[r²SCAN] TaPd (space group P4/mmm), (110) surface, 3.9 Å film: work function = 4.12 eV
[TM] Sc3In2Te6 (space group C2/m), (110) surface, 11.9 Å film: electron affinity = 4.54 eV
[r²SCAN+rVV10] cinnabar (HgS) (space group P3221), Pd substituting for Hg, 1 in 12: lattice constant a = 4.068 Å, lattice constant c = 9.526 Å, mean distance from the doped site to its 2 nearest neighbours = 2.356 Å, change in volume per atom = -3.747 %
[GGA-PBEsol] monoclinic Li₂BaSiSTe₃ (space group Cm, monoclinic): mean electron effective mass = 0.35 electron masses